rhombohedral V<sub>2</sub>Ta<sub>3</sub>C<sub>5</sub> in R-3m, no. 166, neutral vacant Ta site (Va<sub>Ta</sub>) (site 1 of 2), 40-atom cell by r²SCAN+D3(BJ) => density of states N(E) averaged over approximately E<sub>F</sub> ± 0.4 eV 0.336 states/eV per atom